r²SCAN+rVV10 shifted to the HSE06 gap run on NpF5 [I4/m] finished: refractive index for 589 nm light polarised normal to the c axis = 1.69, refractive index for 589 nm light polarised parallel to the c-axis = 1.55
r²SCAN shifted to the HSE06 gap run on RbBiF4 [Pmmn] finished: a-axis refractive index at 589 nm = 1.64, refractive index n along [010] at λ = 589 nm = 1.64, refractive index for 589 nm light polarised parallel to the c-axis = 1.62
r²SCAN shifted to the HSE06 gap run on Rb3Tb2YO6 [C2/m] finished: refractive index along c* at a wavelength of 589 nm = 1.81, a-axis refractive index at 589 nm = 1.88, refractive index n along [010] at λ = 589 nm = 1.88
r²SCAN shifted to the HSE06 gap run on GdBiCu2O2Se2 [P4mm] finished: refractive index for 589 nm light polarised normal to the c axis = 3.30, refractive index for 589 nm light polarised parallel to the c-axis = 3.36
r²SCAN+rVV10 shifted to the HSE06 gap run on IrPCl2 [P3m1] finished: refractive index for 589 nm light polarised normal to the c axis = 2.76, refractive index for 589 nm light polarised parallel to the c-axis = 2.53
r²SCAN+U shifted to the HSE06 gap run on SrZnCo2F8 [P2/m] finished: refractive index at 589 nm for light polarized at 23° to a = 1.50, index of refraction at 589 nm for light polarized 25° from the c-axis = 1.52, refractive index n along [010] at λ = 589 nm = 1.54
r²SCAN shifted to the HSE06 gap run on Ba2CaAmO6 [P21/c] finished: index of refraction at 589 nm for light polarized 51° from the c-axis = 2.19, refractive index n along [010] at λ = 589 nm = 2.23, refractive index at 589 nm for light polarized at 16° to a = 2.25
r²SCAN+rVV10 shifted to the HSE06 gap run on Na3Pr2TbTe6 [C2/m] finished: refractive index along c* at a wavelength of 589 nm = 2.81, refractive index n along [010] at λ = 589 nm = 3.13, a-axis refractive index at 589 nm = 3.13
r²SCAN+rVV10 shifted to the HSE06 gap run on C15H10ClFO [P-1] finished: real part of the refractive index at 589 nm with the electric field 23° off the b axis = 1.59, refractive index at 589 nm for light polarized at 22° to a = 1.95, index of refraction at 589 nm for light polarized 38° from the c-axis = 2.48
r²SCAN shifted to the HSE06 gap run on K3CeNp2O9 [Cm] finished: refractive index at 589 nm for light polarized at 27° to a = 2.09, index of refraction at 589 nm for light polarized 27° from the c-axis = 2.14, refractive index n along [010] at λ = 589 nm = 2.14
r²SCAN shifted to the HSE06 gap run on Mg3Ta2O8 [Cmce] finished: a-axis refractive index at 589 nm = 1.90, refractive index n along [010] at λ = 589 nm = 1.87, refractive index for 589 nm light polarised parallel to the c-axis = 1.89
r²SCAN+rVV10 shifted to the HSE06 gap run on Ta2O3(SeO4)2 [R-3m] finished: refractive index for 589 nm light polarised normal to the c axis = 1.97, refractive index for 589 nm light polarised parallel to the c-axis = 1.94
r²SCAN shifted to the HSE06 gap run on LaEu3V4O16 [C222] finished: a-axis refractive index at 589 nm = 2.12, refractive index n along [010] at λ = 589 nm = 1.93, refractive index for 589 nm light polarised parallel to the c-axis = 1.94
r²SCAN shifted to the HSE06 gap + SOC run on Pb3(SeO3)2Cl2 [C2/c] finished: index of refraction at 589 nm for light polarized 32° from the c-axis = 2.10, refractive index n along [010] at λ = 589 nm = 2.21, refractive index at 589 nm for light polarized at 37° to a = 2.27
r²SCAN shifted to the HSE06 gap run on Ag2Cd3P10 [R3m] finished: refractive index for 589 nm light polarised normal to the c axis = 3.94, refractive index for 589 nm light polarised parallel to the c-axis = 3.86
r²SCAN shifted to the HSE06 gap run on YIr2O6 [P-31m] finished: refractive index for 589 nm light polarised normal to the c axis = 0.82, refractive index for 589 nm light polarised parallel to the c-axis = 1.92